Calculated properties

TiPtAl2 in P21/m
functional: DFT-PBEsol
lowest ω_opt(Γ) (< 0 if imaginary): 83.67 cm^-1

C3H6N8O in P21/c, under 1 GPa pressure
functional: r2SCAN+D3(BJ)
lowest ω_opt(Γ) (< 0 if imaginary): 55.95 cm^-1

VNi2Ga in P21/m
functional: SevenNet-l3i5 (machine-learned potential)
lowest ω_opt(Γ) (< 0 if imaginary): 104.5 cm^-1

Ga3In2N4Sb in Cm
functional: MACE-MPA-0 (machine-learned potential)
lowest ω_opt(Γ) (< 0 if imaginary): 60.43 cm^-1

Cu2BiMnSe4 in I-42m
functional: MACE-MPA-0 (machine-learned potential)
lowest ω_opt(Γ) (< 0 if imaginary): 40.40 cm^-1

orthoenstatite-type MgGeO3, ε_biax = -2.25% in the (001) plane
functional: PET-OMAD-S (machine-learned potential)
lowest ω_opt(Γ) (< 0 if imaginary): 41.43 cm^-1

MnBi2O6 in P-31m
functional: PET-OMat-S (machine-learned potential)
remark: not the ground state
lowest ω_opt(Γ) (< 0 if imaginary): 62.64 cm^-1

Y2Pt2In in Immm
functional: PET-OMat-S (machine-learned potential)
lowest ω_opt(Γ) (< 0 if imaginary): 43.78 cm^-1

Cd3PCl3 in Pm
functional: PET-OMat-S (machine-learned potential)
lowest ω_opt(Γ) (< 0 if imaginary): 29.69 cm^-1

Ta7Mo in C2/m
functional: EAM (force field)
lowest ω_opt(Γ) (< 0 if imaginary): 83.75 cm^-1

TiAl7 in Fm-3m
functional: PET-OMat-S (machine-learned potential)
lowest ω_opt(Γ) (< 0 if imaginary): 137.9 cm^-1

CaCu2O3 in Cmmm
functional: MACE-MPA-0 (machine-learned potential)
lowest ω_opt(Γ) (< 0 if imaginary): 22.47 cm^-1

Hf2Ir2Co2InGa in P-4m2
functional: PET-OMat-S (machine-learned potential)
lowest ω_opt(Γ) (< 0 if imaginary): 85.68 cm^-1

Pb4Ga4GeS12 in P-421c, +3.6% biaxial strain in the (001) plane, other dimensions held
functional: DFT-HSE06
lowest ω_opt(Γ) (< 0 if imaginary): 22.77 cm^-1

TiNiB in P-3m1
functional: MACE-MPA-0 (machine-learned potential)
lowest ω_opt(Γ) (< 0 if imaginary): 88.73 cm^-1

Y2Cu2Ga in Cmmm
functional: SevenNet-0 (machine-learned potential)
lowest ω_opt(Γ) (< 0 if imaginary): 74.81 cm^-1

Y2Pt5Si2 in P4/mmm
functional: DFT-HSE06
lowest ω_opt(Γ) (< 0 if imaginary): 72.10 cm^-1

CrCo3 in Pmmn
functional: DFT-PBEsol
remark: doubtful
lowest ω_opt(Γ) (< 0 if imaginary): 162.6 cm^-1

Ta5C3P2 in R-3m
functional: PET-OMAD-S (machine-learned potential)
lowest ω_opt(Γ) (< 0 if imaginary): 76.92 cm^-1

InBPSb in P2221
functional: optPBE-vdW
remark: doubtful: it relaxed to a cell whose proportions differ from the given one's by over 8%
lowest ω_opt(Γ) (< 0 if imaginary): -119.7 cm^-1

BaCaMn4As4 in Pm
functional: PET-OMat-S (machine-learned potential)
remark: not the ground state
lowest ω_opt(Γ) (< 0 if imaginary): 65.81 cm^-1

ZrGeO4 in Cmmm
functional: DFT-r2SCAN
lowest ω_opt(Γ) (< 0 if imaginary): 132.1 cm^-1

HgGeTe in Pmn21
functional: PET-OMAD-S (machine-learned potential)
lowest ω_opt(Γ) (< 0 if imaginary): 19.62 cm^-1

In2Au4SbP in I4/mmm
functional: PET-OMat-S (machine-learned potential)
lowest ω_opt(Γ) (< 0 if imaginary): -41.93 cm^-1